Computed values

GaSe [C2/m]
functional: r²SCAN+rVV10
formation energy: -0.60 eV/atom
measured: GaSe (phase not stated): formation enthalpy = -145 kJ/mol, or -0.7514 eV/atom (single crystal, 298.15 K, combustion and synthesis calorimetry)

C5H10Ag2N4S2 [P2/c]
functional: r²SCAN+rVV10
formation energy: -0.07 eV/atom

monoclinic Ni3Ta
functional: DFT (r2SCAN)
formation energy: -0.34 eV/atom

In0.754Ga0.246P [F-43m], randomly mixed alloy
functional: r²SCAN+rVV10
formation energy: -0.38 eV/atom

Sr2V0.5Ti0.5O4 [I4/mmm], random alloy
functional: r²SCAN+U
formation energy: -3.19 eV/atom

PtSeTl [C2/m]
functional: r²SCAN+rVV10
formation energy: -0.37 eV/atom

CrI6Y [C2]
functional: r²SCAN+U+rVV10
formation energy: -1.07 eV/atom

O6Ti2W [P-31m]
functional: DFT (r2SCAN)
formation energy: -2.82 eV/atom

N6Sc5Ti [C2/m]
functional: DFT (r2SCAN)
formation energy: -2.15 eV/atom

Ge0.633Hg0.367Te [R3m], randomly mixed alloy
functional: r²SCAN+rVV10
formation energy: -0.05 eV/atom

Br2CGdY [P3m1]
functional: r²SCAN+rVV10
formation energy: -1.51 eV/atom

La2Ni2In [Pbam]
functional: DFT (r2SCAN)
formation energy: -0.45 eV/atom

Lu1.5Bi0.5Sn2O7 [Fd-3m], randomly mixed alloy
functional: DFT (r2SCAN)
formation energy: -2.50 eV/atom

Sc6SiTe5 [C2/m]
functional: DFT (r2SCAN)
formation energy: -1.28 eV/atom

RuSi0.5Sc0.5 [Pm-3m], random alloy
functional: DFT (r2SCAN)
formation energy: -0.70 eV/atom

Ta2V0.083Ni0.917O6 [P4_2/mnm], randomly mixed alloy
functional: r²SCAN+U
formation energy: -2.81 eV/atom

GdOI [P4/nmm]
functional: r²SCAN+rVV10
formation energy: -3.00 eV/atom

In0.75Al1.25O3 [R-3c], randomly mixed alloy
functional: DFT (r2SCAN)
formation energy: -2.65 eV/atom

Ga0.35In0.65TaO4 [P2/c], randomly mixed alloy
functional: DFT (r2SCAN)
formation energy: -2.64 eV/atom

Sn0.244Ca0.756Te [Fm-3m], random alloy
functional: r²SCAN+rVV10
formation energy: -1.50 eV/atom

AlC2V3 [P6_3/mmc]
functional: DFT (r2SCAN)
formation energy: -0.61 eV/atom

TaFe0.5Ru0.5P [Pnma], randomly mixed alloy
functional: DFT (r2SCAN)
formation energy: -0.77 eV/atom

Ni0.875Mg0.125TiO3 [R-3], randomly mixed alloy
functional: r²SCAN+U
formation energy: -2.58 eV/atom

Mn0.5Co0.5Sn2 [I4/mcm], random alloy
functional: DFT (r2SCAN)
formation energy: 0.07 eV/atom

Nb8O14Sr [Pbam]
functional: DFT (r2SCAN)
formation energy: -2.77 eV/atom

Fe7Zn [I4/mmm]
functional: DFT (r2SCAN)
formation energy: 0.01 eV/atom

SnSb2Se5 [P1]
functional: r²SCAN+rVV10
formation energy: -0.24 eV/atom

SrGd2O4 [Pnma]
functional: DFT (r2SCAN)
formation energy: -3.51 eV/atom

AlCuSr2 [R3m]
functional: r²SCAN+rVV10
formation energy: -0.12 eV/atom

Au2F8Pd [P2_1/c]
functional: DFT (r2SCAN)
formation energy: -1.27 eV/atom

Be0.875Zn0.125SiN2 [Pna21], random alloy
functional: DFT (r2SCAN)
formation energy: -1.32 eV/atom

Fe2O4Y [C2/m]
functional: r²SCAN+U
formation energy: -2.40 eV/atom